DFT results

Crystal & Space group & Theory & Remark & Result \\
\hline
Ba5 Nb2 O10 & Cmc2$_1$ & r²SCAN & has imaginary modes & electronic permittivity 4.06; refractive index 2.02; birefringence 0.062; reflectance below the gap 0.113; electronic polarisability 35.2 Å³ per formula unit; highest polar longitudinal frequency 790 cm-1 \\
KMo2O2(PO4)(P2O7) & C2/c & r²SCAN+U and HSE06 & has imaginary modes & electronic permittivity 2.76; refractive index 1.66; birefringence 0.056; reflectance below the gap 0.062; electronic polarisability 24.0 Å³ per formula unit; highest polar longitudinal frequency 1259 cm-1 \\
Cu1 Nd1 O1 Te1 & P4/nmm & HSE06 & - & electronic permittivity 7.30; refractive index 2.70; birefringence 0.190; reflectance below the gap 0.211; electronic polarisability 12.8 Å³ per formula unit \\
C$_{12}$H$_{18}$Mn$_3$N$_4$O$_{18}$ & P-1 & r²SCAN+U+rVV10 and HSE06 & - & electronic permittivity 2.76; ionic permittivity 2.68; refractive index 1.66; birefringence 0.284; reflectance below the gap 0.062; electronic polarisability 44.4 Å³ per formula unit \\
Ba2 Bi1 La1 O6 & C2/m & r²SCAN & - & electronic permittivity 4.45; ionic permittivity 19.3; refractive index 2.11; birefringence 0.025; reflectance below the gap 0.127; electronic polarisability 21.8 Å³ per formula unit \\
Br3 Cs1 V1 & P6$_3$/mmc & HSE06 & - & electronic permittivity 3.30; refractive index 1.82; birefringence 0.090; reflectance below the gap 0.084; electronic polarisability 16.0 Å³ per formula unit \\
Ga1 O6 Y3 & Cmc2$_1$ & HSE06 & - & electronic permittivity 3.65; refractive index 1.91; birefringence 0.036; reflectance below the gap 0.098; electronic polarisability 14.9 Å³ per formula unit \\
Na1 O8 S2 Tm1 & P2$_1$/m & HSE06 & - & electronic permittivity 2.52; refractive index 1.59; birefringence 0.057; reflectance below the gap 0.052; electronic polarisability 12.0 Å³ per formula unit \\
Ca2 Hf1 O6 Zr1 & P2$_1$/c & r²SCAN & - & electronic permittivity 4.17; ionic permittivity 28.6; refractive index 2.04; birefringence 0.018; reflectance below the gap 0.118; electronic polarisability 15.7 Å³ per formula unit \\
CsAs3O8 & C2/c & r²SCAN & - & electronic permittivity 3.04; ionic permittivity 5.38; refractive index 1.74; birefringence 0.045; reflectance below the gap 0.073; electronic polarisability 17.1 Å³ per formula unit \\
ErO(OH) & P21/m & HSE06 & - & electronic permittivity 3.34; refractive index 1.83; birefringence 0.059; reflectance below the gap 0.086; electronic polarisability 4.43 Å³ per formula unit \\
Sr4SnS5 & I4 & r²SCAN and r²SCAN+rVV10 & - & electronic permittivity 5.42; ionic permittivity 15.0; refractive index 2.33; birefringence 0.082; reflectance below the gap 0.159; electronic polarisability 38.3 Å³ per formula unit \\